First-principles data

Within r2SCAN with HSE06 band edges, the α-Ga2O3(0001)/YNi3 interface (remark: this method failed its lab check) is found to have an electron barrier of -0.09 eV and a hole barrier of 4.71 eV.
Within DFT-r2SCAN, Ni2Si on Ge(111) is found to have an interface energy of 1.04 J/m².
rhombohedral BaTiF6(01-12) deposited on tetragonal CdSnAs2(110) was studied in r2SCAN+rVV10 with HSE06 band edges, where its valence offset (film less substrate) equals -5.80 eV and its conduction offset (film less substrate) equals 0.65 eV.
Within HSE06 + SOC, an Al0.25Ga0.75As0.0625Sb0.9375/In0.75Ga0.25As heterostructure, (001) orientation, at the in-plane lattice constant of GaSb is found to have an electron barrier from the first layer into the second of -1.006 eV, a hole barrier from the first layer into the second of 0.372 eV, a calculated first layer's gap of 0.827 eV and a calculated second layer's gap of 0.194 eV.